Computed values

1. adsorbed F₂ on the hydroxylated (001) surface of monoclinic HfO₂, with 7.6 bridging OH groups per nm², coverage 0.95 per nm², reacted: split into 2 × F (on Hf), 1 F-F bond opened: HSE06-D3//r²SCAN+rVV10 (remark: not checked against measurements; other products may be lower) energy of reactive adsorption from the gas phase, negative for exothermic adsorption -3.95 eV